Calculated properties

At the DFT (PBEsol) level, As substituting for P in zinc-blende GaP [F-43m] (1 in 16) shows a ΔE$_{sub}$ of 0.2 eV. According to r2SCAN+D3(BJ), an antimony-for-lead substitution (SbPb) in vacancy-ordered double perovskite cesium hexachloroplumbate(IV) [Fm$\bar{3}$m] (site fraction 1/4) (remark: doubtful: it includes the strain energy of another functional's geometry) has a ΔE$_{sub}$ of -0.1 eV.